DFT results

| Formula | Symmetry | System | Method | Volume per atom [Å³/atom] |
|---|---|---|---|---|
| TiSiC2 | No. 156 | -1.6% [1-100] uniaxial strain | DFT (PBE) | 12 |